| Crystal | Case | Theory | Length of the new Hf-C bond in the product [Å] |
|---|---|---|---|
| hydroxylated monoclinic HfO2(-111) with 2.3 terminal and 2.3 bridging OH/nm² | reaction O-Hf(NMe2)3* → O-Hf(NMe2)(NMeCH2)* + HNMe2 (hydrogen transfer between ligands; following O-H* + Hf(NMe2)4 → O-Hf(NMe2)3* + HNMe2; the grafted Hf is bonded to two O of the surface), surface cell area 1.31 nm² | r²SCAN+rVV10 | 2.22 |